DD-PBE0 on HSE06 geometries run on hexagonal BN, N on the B site, measured cell parameters, net charge -1, electron spin 1/2, defect symmetry close to Cs (remark: a lower, rearranged state exists) finished: net spin on all the B atoms = 0.15 electrons, net spin on all the N atoms = 0.85 electrons